crystal	theory	result
CH3C(CH2)NH2 adsorbed on Al/Cu-terminated η2-CuAl(001) (axes b < c < a)	rev-vdW-DF2	shortest C-Al distance (adsorbate C, surface Al) 2.04 Å; shortest N-Al distance (adsorbate N, surface Al) 2.04 Å; longest C-C bond length in the adsorbate 1.54 Å; d_C–N of the adsorbed species 1.54 Å
CH3N(CH3)CH2CHNCH2/NiAl(100) (Al-terminated)	rev-vdW-DF2	shortest C-Al distance (adsorbate C, surface Al) 2.08 Å; shortest N-Al distance (adsorbate N, surface Al) 1.89 Å; maximum C-N bond length within the adsorbate 1.50 Å; intra-adsorbate C–C bond length 1.53 Å